1,2,4-triazole adsorbed on α-cristobalite SiO2(101) with 4.9 single silanols per nm², coverage 0.61 per nm², intact by r2SCAN+rVV10 → length of the shortest O-H···N H-bond, measured from the surface H atom to the acceptor 1.77 angstrom, largest N-H bond length change, adsorbed minus free molecule 0.013 angstrom, largest C-N bond length change, adsorbed minus free molecule -0.012 angstrom, largest Δr(N–N) upon adsorption 0.001 angstrom